Relaxed structures from a DFT study of Ge on Ga's site at the Ga core of the 90° Shockley partial in GaAs (F-43m)

They can include metastable forms and reference structures, such as a clean host or a free molecule. Learned potentials proposed many of the starting structures, and made any amorphous part.

The defect in the dipole's cell (As288Ga287Ge, charge +1), relaxed in r2SCAN:
576
Lattice="19.6274 -19.6999 0.0151 21.968 19.6999 -0.0305 0 0 16.0337" pbc="T T T"
Ga 22.722 -15.995 0.009
As 15.681 -13.531 0.009
As 22.622 -13.539 0.006
Ga 18.002 -12.709 0.01
As 10.981 -10.253 0.02
As 17.97 -10.248 0.007
Ga 20.29 -9.435 0.005
As 20.326 -6.976 0.005
As 27.201 -6.992 -0.001
Ga 22.643 -6.154 0.002
Ga 29.505 -6.204 0.018
Ga 8.595 -6.121 0.015
Ga 15.703 -6.148 0.001
As 8.498 -3.663 0.015
As 15.834 -3.687 -0.002
As 22.766 -3.693 0
As 29.562 -3.746 0.012
Ga 3.808 -2.867 0.014
Ga 18.198 -2.873 0
Ga 25.086 -2.864 -0.008
As 18.55 -0.427 0.001
Ga 1.103 0.416 0.02
As 35.446 2.826 0.003
As 21.151 2.874 -0.005
As 14.362 3.003 -0.002
Ga 16.674 3.741 0.003
Ga 23.483 3.712 -0.007
Ga 37.758 3.711 -0.013
As 30.604 6.105 0.03
As 16.704 6.176 0.005
As 23.587 6.165 -0.003
Ga 19.005 6.986 -0.002
Ga 25.917 6.978 0.001
Ga 32.941 6.957 -0.001
As 12.134 9.409 -0.013
As 19.021 9.432 0.002
As 25.949 9.438 -0.002
Ga 14.43 10.204 0.025
Ga 21.32 10.262 -0.007
Ga 28.275 10.261 0.01
As 21.279 12.717 -0.01
As 28.247 12.725 -0.007
Ga 16.688 13.463 -0.01
Ga 23.583 13.542 -0.013
As 23.472 15.997 -0.023
Ga 18.848 16.798 -0.021
As 3.446 -0.416 0.078
Ga 7.917 0.405 0.059
Ga 30.59 3.62 0.085
As 14.404 12.642 0.068
Ga 31.872 -3.018 0.215
Ge 13.878 0.623 0.262
As 32.43 -0.628 0.724
Ga 11.545 0.611 1.355
As 34.723 -0.618 1.741
As 12.231 -3.579 1.848
Ga 12.176 -6.066 1.941
As 28.792 -0.477 1.948
Ga 24.334 0.428 1.932
As 10.974 2.95 1.885
Ga 8.699 7.011 1.944
As 16.982 -16.816 2.011
Ga 19.287 -15.984 2.015
As 19.17 -13.531 2.012
As 26.043 -13.506 1.988
Ga 14.473 -12.745 2.015
Ga 21.476 -12.714 2.009
As 14.468 -10.262 2.008
As 21.44 -10.259 2.006
As 28.305 -10.259 1.988
Ga 30.614 -9.511 2.001
Ga 9.818 -9.393 2.029
Ga 16.802 -9.434 2.014
Ga 23.741 -9.434 2.006
As 30.606 -7.084 2.007
As 16.842 -6.964 2.018
As 23.77 -6.982 2.005
As 9.826 -6.9 2.015
Ga 19.18 -6.155 2.011
Ga 26.074 -6.176 2
As 5.023 -3.67 2.026
As 19.309 -3.693 2.016
As 26.167 -3.719 1.998
Ga 35.105 -3.037 2.007
Ga 21.648 -2.859 2.001
Ga 28.471 -2.934 2.012
Ga 14.663 -2.824 1.967
As 15.214 -0.385 2.049
As 21.978 -0.41 1.985
Ga 17.525 0.435 2.017
Ga 39.271 0.431 1.97
As 4.238 2.872 1.998
As 17.732 2.881 2.014
As 24.642 2.874 1.987
Ga 34.157 3.574 2.008
Ga 20.04 3.708 2.004
Ga 27.015 3.671 1.997
Ga 6.489 3.755 1.961
Ga 13.218 3.824 1.995
As 27.092 6.14 2
As 34.103 6.074 1.994
As 13.274 6.237 1.997
As 20.133 6.159 2.003
Ga 29.439 6.944 2.04
Ga 15.579 6.985 2.013
Ga 22.442 6.992 2.002
As 15.582 9.418 2.025
As 22.474 9.448 2.001
As 29.464 9.431 2.014
Ga 17.872 10.24 2.008
Ga 24.789 10.273 2
As 17.832 12.686 2.006
As 24.761 12.733 1.995
Ga 20.116 13.523 1.995
Ga 27.079 13.569 2
As 20.004 15.976 1.983
Ga 22.283 16.816 1.98
As 21.957 19.273 1.984
Ga 32.89 -6.305 2.115
Ga 7.342 -2.794 2.061
Ga 4.645 0.424 2.063
As 31.71 2.771 2.137
As 32.854 -3.874 2.239
As 7.034 -0.34 2.197
Ga 31.036 0.396 2.454
As 11.776 -0.375 3.64
Ga 11.181 -2.773 3.911
As 38.075 -0.43 3.913
Ga 27.648 0.405 3.903
Ga 35.692 0.415 3.879
Ga 9.853 3.802 3.939
As 9.847 6.23 3.937
As 20.439 -16.823 4.017
Ga 22.73 -15.994 4.02
As 15.677 -13.542 4.014
As 22.618 -13.544 4.014
Ga 18 -12.717 4.014
Ga 24.907 -12.721 4.007
As 10.983 -10.262 4.026
As 17.972 -10.257 4.013
As 24.865 -10.276 4.007
Ga 27.159 -9.48 3.997
Ga 13.306 -9.39 4.004
Ga 20.291 -9.441 4.011
As 20.328 -6.983 4.01
As 27.158 -7.046 4.005
As 13.324 -6.899 3.982
Ga 29.467 -6.337 4.011
Ga 22.642 -6.155 4.006
Ga 15.677 -6.103 4.013
Ga 8.672 -6.006 4.027
As 29.46 -3.922 4.001
As 36.236 -3.77 4.031
As 22.761 -3.699 4.003
As 15.774 -3.627 4.023
As 8.694 -3.496 4.029
Ga 3.783 -2.877 4.018
Ga 25.076 -2.876 3.998
Ga 18.163 -2.849 4.014
As 3.444 -0.422 4.016
As 25.349 -0.423 3.973
Ga 1.125 0.422 3.993
Ga 20.872 0.424 4.016
As 28.152 2.828 4.025
As 14.297 2.882 3.971
As 21.161 2.874 4.005
As 35.417 2.857 3.995
As 7.573 2.995 3.988
Ga 16.594 3.696 4.012
Ga 23.495 3.706 3.996
Ga 37.755 3.7 3.977
As 16.686 6.145 4.015
As 23.599 6.166 4
Ga 32.943 6.944 4.008
Ga 12.137 7.013 4.005
Ga 18.988 6.966 4.008
Ga 25.93 6.989 4.001
As 12.13 9.439 4.008
As 19.013 9.416 4.007
As 25.971 9.459 4
Ga 14.439 10.192 4.038
Ga 21.311 10.253 4.005
Ga 28.302 10.301 4.009
As 21.272 12.707 4
As 28.306 12.785 3.998
Ga 16.688 13.48 4.018
Ga 23.573 13.533 3.996
As 23.455 15.987 3.986
Ga 18.85 16.817 3.98
As 18.514 -0.404 4.068
Ga 14.057 0.422 4.058
Ga 30.573 3.612 4.133
As 30.599 6.098 4.072
As 14.422 12.62 4.078
Ga 31.669 -3.046 4.243
Ga 8.063 0.605 4.285
As 31.154 -0.641 4.771
Ga 10.302 0.603 5.32
As 28.851 -0.625 5.762
As 34.777 -0.481 5.927
Ga 39.25 0.42 5.927
As 10.946 2.919 5.907
As 16.96 -16.824 6.015
Ga 19.272 -15.995 6.02
As 19.16 -13.539 6.022
As 26.044 -13.505 6.023
Ga 14.51 -12.701 6.018
Ga 21.468 -12.722 6.02
As 21.431 -10.266 6.018
As 28.309 -10.263 6
As 14.486 -10.233 6.005
Ga 30.61 -9.487 6.029
Ga 9.818 -9.395 6.029
Ga 16.815 -9.418 6.012
Ga 23.732 -9.444 6.01
As 30.604 -7.058 6.038
As 16.851 -6.955 6.006
As 23.755 -6.994 6.013
As 9.828 -6.903 6.028
Ga 19.187 -6.15 6.011
Ga 26.06 -6.205 6.011
Ga 12.173 -6.056 6.006
As 26.127 -3.758 6.011
As 4.998 -3.7 6.013
As 19.315 -3.694 6.007
As 12.227 -3.565 6.004
Ga 28.426 -3.03 5.986
Ga 21.652 -2.863 6.007
Ga 35.079 -2.945 6.018
Ga 7.303 -2.812 6.015
As 21.983 -0.416 6.014
Ga 24.305 0.439 5.995
As 4.233 2.877 6.012
As 17.704 2.868 6.016
As 24.624 2.883 6.008
Ga 13.231 3.721 5.983
Ga 20.022 3.693 6.006
Ga 26.98 3.7 6.001
Ga 34.237 3.691 6.037
Ga 6.496 3.756 6.018
As 20.128 6.15 6.01
As 13.259 6.166 5.993
As 27.08 6.16 6.013
As 34.156 6.154 6.011
Ga 8.707 6.999 5.962
Ga 15.557 6.963 6.021
Ga 22.44 6.979 6.004
Ga 29.423 6.973 6.048
As 15.576 9.402 6.039
As 22.471 9.436 6.006
As 29.458 9.45 6.022
Ga 17.871 10.222 6.012
Ga 24.786 10.258 6.004
As 17.84 12.667 6.01
As 24.752 12.716 5.998
Ga 20.117 13.53 6.002
Ga 27.067 13.546 5.997
As 20.005 15.987 5.989
Ga 22.287 16.826 5.989
As 21.975 19.286 5.964
Ga 32.899 -6.293 6.092
Ga 14.636 -2.781 6.056
As 6.749 -0.402 6.092
Ga 4.468 0.415 6.054
Ga 17.331 0.425 6.072
As 32.867 -3.86 6.172
As 14.938 -0.332 6.197
As 31.91 2.824 6.152
Ga 32.552 0.441 6.46
As 10.2 -0.39 7.627
Ga 10.81 -2.778 7.911
As 25.504 -0.421 7.937
Ga 27.899 0.418 7.897
Ga 35.931 0.39 7.882
Ga 9.869 3.771 7.924
As 20.431 -16.825 8.026
Ga 22.721 -15.995 8.025
As 15.681 -13.53 8.026
As 22.623 -13.539 8.023
Ga 18.001 -12.705 8.027
Ga 24.905 -12.68 8.016
As 10.982 -10.251 8.037
As 17.967 -10.243 8.024
As 24.879 -10.237 8.015
Ga 13.314 -9.416 8.013
Ga 20.289 -9.432 8.022
Ga 27.183 -9.44 8.004
As 20.322 -6.972 8.022
As 27.202 -6.993 8.015
As 13.354 -6.941 7.989
Ga 22.641 -6.152 8.018
Ga 29.506 -6.206 8.036
Ga 8.594 -6.118 8.033
Ga 15.701 -6.137 8.017
As 36.228 -3.795 8.005
As 8.501 -3.661 8.032
As 15.829 -3.679 8.013
As 22.762 -3.691 8.017
As 29.563 -3.748 8.029
Ga 3.809 -2.866 8.03
Ga 18.19 -2.867 8.017
Ga 25.083 -2.863 8.009
As 18.535 -0.423 8.018
As 38.227 -0.437 7.965
Ga 1.104 0.417 8.037
Ga 20.857 0.425 8
As 35.447 2.827 8.02
As 7.629 2.878 7.997
As 21.147 2.873 8.013
As 28.188 2.857 7.982
As 14.367 3.001 8.011
Ga 23.478 3.711 8.01
Ga 37.758 3.712 8.004
Ga 16.648 3.757 8.018
As 30.604 6.106 8.047
As 9.842 6.203 7.959
As 16.715 6.189 8.023
As 23.586 6.164 8.014
Ga 12.137 6.982 7.994
Ga 19.009 6.995 8.015
Ga 25.916 6.978 8.018
Ga 32.941 6.959 8.016
As 12.134 9.41 8.004
As 19.026 9.44 8.019
As 25.949 9.438 8.015
Ga 14.43 10.205 8.043
Ga 21.323 10.267 8.01
Ga 28.274 10.261 8.027
As 21.281 12.72 8.007
As 28.247 12.725 8.01
Ga 16.688 13.464 8.007
Ga 23.584 13.544 8.004
As 23.473 15.999 7.994
Ga 18.849 16.799 7.996
As 3.447 -0.415 8.093
Ga 7.909 0.4 8.07
Ga 30.589 3.62 8.101
As 14.404 12.643 8.085
Ga 31.872 -3.019 8.232
Ga 13.891 0.622 8.29
As 32.43 -0.629 8.741
Ga 11.643 0.609 9.308
As 34.723 -0.618 9.758
As 12.238 -3.569 9.866
Ga 24.329 0.428 9.949
As 10.97 2.928 9.907
As 16.983 -16.816 10.028
Ga 19.287 -15.983 10.031
As 19.17 -13.53 10.027
As 26.045 -13.507 10.004
Ga 14.473 -12.743 10.032
Ga 21.476 -12.714 10.025
As 14.467 -10.26 10.024
As 21.439 -10.258 10.022
As 28.306 -10.26 10.004
Ga 30.616 -9.513 10.02
Ga 9.818 -9.39 10.045
Ga 16.8 -9.428 10.032
Ga 23.741 -9.433 10.022
As 30.606 -7.086 10.026
As 16.838 -6.957 10.037
As 23.769 -6.981 10.02
As 9.828 -6.898 10.031
Ga 19.177 -6.151 10.029
Ga 26.074 -6.176 10.016
Ga 12.176 -6.053 9.958
As 5.023 -3.67 10.042
As 19.304 -3.689 10.034
As 26.166 -3.719 10.013
Ga 35.106 -3.037 10.025
Ga 21.643 -2.857 10.019
Ga 28.47 -2.935 10.028
Ga 14.677 -2.808 9.996
As 28.791 -0.477 9.963
As 21.972 -0.409 10.001
Ga 17.502 0.417 10.047
Ga 39.273 0.432 9.988
As 4.237 2.871 10.014
As 17.723 2.871 10.02
As 24.641 2.874 10.003
Ga 34.157 3.574 10.024
Ga 20.027 3.703 10.02
Ga 27.014 3.671 10.014
Ga 6.489 3.753 9.974
Ga 13.209 3.824 9.979
As 27.091 6.14 10.017
As 34.103 6.075 10.011
As 13.273 6.239 10.018
As 20.132 6.156 10.019
Ga 8.702 7.01 9.958
Ga 15.576 6.988 10.025
Ga 22.441 6.99 10.019
As 15.583 9.421 10.042
As 22.474 9.447 10.017
As 29.464 9.432 10.03
Ga 17.872 10.242 10.024
Ga 24.789 10.273 10.017
As 17.832 12.688 10.023
As 24.761 12.733 10.011
Ga 20.117 13.524 10.012
Ga 27.079 13.569 10.017
As 20.005 15.977 10
Ga 22.284 16.817 9.997
As 21.96 19.274 10.003
Ga 32.89 -6.305 10.132
Ga 7.343 -2.794 10.077
As 15.213 -0.399 10.088
Ga 4.646 0.424 10.08
Ga 29.439 6.945 10.057
As 7.032 -0.34 10.213
As 31.71 2.771 10.154
As 32.854 -3.874 10.256
Ga 31.035 0.396 10.469
As 11.749 -0.364 11.641
Ga 11.183 -2.756 11.924
As 38.075 -0.43 11.93
Ga 27.648 0.405 11.918
Ga 35.692 0.415 11.896
Ga 9.852 3.804 11.93
As 20.44 -16.823 12.034
Ga 22.731 -15.994 12.037
As 15.677 -13.542 12.03
As 22.618 -13.544 12.03
Ga 18 -12.717 12.03
Ga 24.908 -12.722 12.022
As 10.983 -10.262 12.042
As 17.971 -10.257 12.029
As 24.865 -10.276 12.023
Ga 27.159 -9.48 12.013
Ga 13.305 -9.389 12.021
Ga 20.291 -9.441 12.027
As 20.328 -6.982 12.026
As 27.158 -7.046 12.021
As 13.323 -6.899 11.997
Ga 29.467 -6.337 12.028
Ga 22.641 -6.155 12.023
Ga 15.677 -6.104 12.042
Ga 8.672 -6.005 12.041
As 29.46 -3.922 12.017
As 36.236 -3.77 12.048
As 22.761 -3.699 12.018
As 8.697 -3.496 12.045
Ga 3.784 -2.877 12.034
Ga 25.076 -2.877 12.014
Ga 18.161 -2.849 12.037
As 3.449 -0.421 12.037
As 25.349 -0.423 11.988
Ga 1.129 0.422 12.013
Ga 20.878 0.425 12.04
As 28.152 2.828 12.04
As 14.29 2.876 11.969
As 21.161 2.874 12.018
As 35.417 2.858 12.012
As 7.572 2.997 12.004
Ga 16.587 3.692 12.012
Ga 23.494 3.706 12.012
Ga 37.756 3.7 11.994
As 16.685 6.142 12.027
As 9.845 6.232 11.956
As 23.599 6.167 12.017
Ga 32.943 6.944 12.024
Ga 12.137 7.01 12.021
Ga 18.986 6.965 12.021
Ga 25.93 6.989 12.018
As 12.131 9.436 12.029
As 19.013 9.415 12.023
As 25.971 9.459 12.017
Ga 21.311 10.252 12.021
Ga 28.302 10.301 12.026
As 21.272 12.707 12.016
As 28.306 12.785 12.015
Ga 16.688 13.48 12.035
Ga 23.573 13.533 12.012
As 23.455 15.987 12.003
Ga 18.851 16.817 11.997
As 15.772 -3.629 12.053
As 18.523 -0.406 12.091
Ga 14.032 0.414 12.057
Ga 30.573 3.612 12.149
As 30.599 6.098 12.089
Ga 14.439 10.192 12.055
As 14.422 12.62 12.096
Ga 31.669 -3.046 12.259
Ga 8.057 0.607 12.301
As 31.154 -0.641 12.787
Ga 10.301 0.606 13.322
As 28.851 -0.625 13.778
As 34.777 -0.482 13.943
Ga 39.249 0.42 13.944
As 10.932 2.922 13.916
As 16.96 -16.824 14.032
Ga 19.272 -15.996 14.036
As 19.161 -13.54 14.038
As 26.043 -13.504 14.041
Ga 14.51 -12.703 14.035
Ga 21.469 -12.723 14.036
As 21.431 -10.267 14.034
As 28.308 -10.261 14.017
As 14.486 -10.235 14.021
Ga 30.609 -9.486 14.046
Ga 9.818 -9.397 14.045
Ga 16.817 -9.424 14.031
Ga 23.732 -9.445 14.026
As 16.855 -6.962 14.026
As 23.755 -6.995 14.029
As 9.826 -6.905 14.043
Ga 19.19 -6.154 14.03
Ga 26.06 -6.205 14.027
Ga 12.172 -6.065 14.022
As 26.127 -3.759 14.027
As 4.998 -3.7 14.03
As 19.319 -3.697 14.024
As 12.216 -3.573 14.019
Ga 28.426 -3.029 14.002
Ga 21.657 -2.865 14.026
Ga 35.078 -2.946 14.034
Ga 7.303 -2.815 14.027
As 21.994 -0.418 14.032
Ga 24.313 0.439 14.013
As 4.234 2.877 14.03
As 17.708 2.875 14.021
As 24.626 2.884 14.024
Ga 13.216 3.708 13.968
Ga 20.031 3.696 14.02
Ga 26.982 3.7 14.018
Ga 6.495 3.757 14.032
As 13.261 6.154 14.014
As 20.127 6.151 14.025
As 27.08 6.16 14.03
As 34.156 6.153 14.027
Ga 8.705 7.003 13.975
Ga 15.558 6.958 14.031
Ga 22.44 6.98 14.021
As 22.471 9.436 14.023
As 29.458 9.449 14.038
Ga 17.87 10.219 14.028
Ga 24.786 10.258 14.021
As 17.839 12.665 14.027
As 24.752 12.716 14.015
Ga 20.117 13.528 14.018
Ga 27.067 13.546 14.013
As 20.005 15.986 14.005
Ga 22.287 16.825 14.006
As 21.975 19.285 13.981
As 30.603 -7.057 14.055
Ga 32.898 -6.293 14.109
Ga 14.619 -2.806 14.089
As 6.758 -0.403 14.116
Ga 4.473 0.415 14.077
Ga 17.362 0.439 14.096
Ga 34.237 3.69 14.054
Ga 29.424 6.972 14.065
As 15.575 9.398 14.056
As 32.867 -3.859 14.189
As 14.944 -0.332 14.216
As 31.91 2.824 14.168
Ga 32.551 0.441 14.476
As 10.219 -0.396 15.639
Ga 10.809 -2.793 15.93
Ga 27.903 0.418 15.914
Ga 35.93 0.39 15.898
Ga 9.864 3.781 15.927
As 20.431 -16.825 16.043
Ga 24.903 -12.679 16.032
As 24.878 -10.237 16.032
Ga 13.315 -9.421 16.03
Ga 27.181 -9.439 16.021
As 13.354 -6.947 16.005
As 36.227 -3.796 16.021
As 25.51 -0.422 15.955
As 38.226 -0.437 15.981
Ga 20.872 0.426 16.017
As 7.628 2.881 16.015
As 28.189 2.857 15.999
As 9.839 6.209 15.976
Ga 12.136 6.98 16.008
